Computed values

r2SCAN run on cubic PdSn2 (Fm-3m), interstitial H (H_i) finished: binding energy of an extra hydrogen atom to the host lattice = -1.03 eV, relaxation volume Ω_rel of an interstitial hydrogen atom = 7.3 Å3, change in total cell magnetisation on addition of one hydrogen atom = 0.00 μ_B
r2SCAN run on Sc2Re3Os (P63/mmc), (11-21) surface finished: surface energy per unit area = 2.87 J/m²
r2SCAN run on orthorhombic C2TaU (Pnma), (011) surface plane finished: workfunction = 2.74 eV
r2SCAN run on hexagonal Ba2GaNbO6 (P63/mmc), (10-12) surface plane finished: surface energy per unit area = 1.26 J/m²
a fit to the RPA's screening (on r2SCAN's bands) run on wurtzite AlP (P63mc) finished: range-separation parameter of the model dielectric function = 1.21 Å⁻¹
r2SCAN+rVV10 run on trigonal Si6Tl (P-3m1) finished: cell volume per atom = 21.6 A^3/atom
r2SCAN run on cubic Mg3Pd20Si6 (Fm-3m), (111) surface plane (remark: on (111), next to Pd) finished: H2 dissociation barrier relative to the adsorbed molecule at the r2SCAN level = 0.30 eV, transition-state energy E_TS for dissociative adsorption of H2 (r²SCAN) = -0.02 eV, r2SCAN final-state (FS) energy of H2 split into neighbouring adsorbates = -0.71 eV
r2SCAN+rVV10 run on monoclinic CaGaGeO6Y (Pm), (021) surface plane finished: surface energy per unit area = 1.64 J/m²
r2SCAN run on Ti2Mo2ZnC3 (P63/mmc) finished: cell volume per atom = 11.6 A^3/atom
RPBE run on CoNi2Sn2S2 (C2/m), (001) surface finished: hydrogen adsorption energy calculated with the RPBE functional = 0.11 eV, ΔE_CO* (RPBE) = -0.68 eV, RPBE adsorption energy of H relative to that of CO = 0.79 eV
r2SCAN+rVV10 run on orthorhombic AsO5V (Pnma) finished: formation enthalpy = -1.90 eV atom⁻¹
HSE06 run on orthorhombic Ca2Sn finished: computed E_g (direct) = 0.24 eV, computed E_g (with SOC) = 0.22 eV; vs experimental value: band gap = 0.9 eV (298 K)
r2SCAN+rVV10 run on monoclinic AsGa4Sb3 (C2) finished: formation enthalpy = -0.25 eV atom⁻¹
r2SCAN run on orthorhombic AcAs2Ni2 (Pnma), (100) surface plane, no spin finished: surface energy per unit area = 1.12 J/m²
r2SCAN+U run on BaLaCuTiO6 (P4/mmm) (remark: the crystal is unstable) finished: energy cost of O2 loss = 0.89 eV per molecule
r2SCAN run on LiCdAl3As4 (P-43m), neutral Cd vacancy finished: total magnetic moment difference (cell with one vacancy minus perfect cell) = 1 μ_B
r2SCANh run on monoclinic Be6Mg6P24PbSn11 (C2) finished: cell volume per atom = 22.3 A^3/atom
r2SCAN+rVV10 run on hexagonal Ba2La3P7Pd9 (P-6), (10-10) surface plane, another cut finished: surface energy per unit area = 1.15 J/m²
r2SCAN+rVV10 run on rhombohedral BiRbS2 (R-3m) finished: cell volume per atom = 28.4 A^3/atom
r2SCAN+U run on triclinic Cu2Ni4O12Te3 (P-1) finished: B_0 = 92 GPa
r2SCAN+rVV10 run on Ga3O4F (P-3) finished: formation enthalpy = -2.24 eV atom⁻¹
r2SCAN+rVV10 run on LiCu4Mg9BeAl5Te20 (P1) finished: mass per unit volume = 4.43 g/cm3, decomposition energy ΔE_d (compound minus competing phases) = 22 meV/atom, atomization energy per atom = 3.39 eV atom⁻¹
PBEsol run on tetragonal CuNi2SiZn2 (P4/mmm) finished: total magnetic moment per atom = 0.00 μB per atom
r2SCAN+U run on monoclinic HfNiO6Y2 (P21/c), (112) surface plane finished: surface energy per unit area = 1.39 J/m²